anatase TiO2:Al,P (1 Al and 1 P at Ti sites, 16-formula-unit cell), relaxed to zero stress, lowest-energy configuration sampled, SG P1, axes as in ideal anatase, a ≤ b by r2SCAN+rVV10 (remark: not checked against measurements; the cell is polar, so this may be a frozen ferroelectric's response; includes local shifts around the defects) => ionic polarisation using formal charges 10.7 μC/cm²